First-principles data

| compound | symmetry | functional | permittivity at 633 nm (ε1) | permittivity at 633 nm (ε2) |
|---|---|---|---|---|
| Bi2 Ca2 Pd3 | C2/m, monoclinic | DFT-r2SCAN | -0.35 | 14 |
| Bi1 Pt8 Sr3 | R3m, rhombohedral | DFT-r2SCAN | 0.62 | 20 |
| Ni1 Sb3 Zr5 | P63/mcm, hexagonal | DFT-r2SCAN | 2.8 | 19 |
| SrInGe | P63/mmc | DFT-r2SCAN | 9.7 | 16 |
| B4 Mo3 W1 | Imm2, orthorhombic | DFT-r2SCAN | -6.5 | 30 |
| Au4 K1 Sn2 | I-4c2, tetragonal | DFT-r2SCAN | -2.8 | 18 |
| Nb2 Pd9 Sb1 | P4/mmm, tetragonal | DFT-r2SCAN | 2.1 | 36 |
| Au1 Ca1 In4 | Pmma, orthorhombic | DFT-r2SCAN | -13 | 24 |
| Ni6 Si1 Sn1 | P4/mmm, tetragonal | DFT-r2SCAN | -15 | 25 |
| Ag1 Ca1 Si1 | Imm2, orthorhombic | DFT-r2SCAN | 13 | 13 |
| Cr1 Mn1 Ni2 | I4/mmm, tetragonal | DFT-r2SCAN | 10 | 53 |
| C1 Co1 Si2 V1 Y2 | Cm, monoclinic | DFT-r2SCAN | 3.8 | 17 |
| Au5 Cu4 Ge1 | P4/mmm, tetragonal | DFT-r2SCAN | -14 | 12 |
| NaIr3B2 | P6/mmm | DFT-r2SCAN | -0.96 | 6.2 |
| Am2 Ce1 O6 | P-3m1, trigonal | DFT-r2SCAN | 2.8 | 1.5 |
| Ga9 Pd3 Yb2 | C2/c, monoclinic | DFT-r2SCAN | 2.0 | 37 |